[r2SCAN] Ge6 Ni7 Zr4 (Im3̄m, cubic), V_{Zr} (q = 0) center, 34-atom cell, μ_i = μ_i(pure element): formation energy = 2.9 eV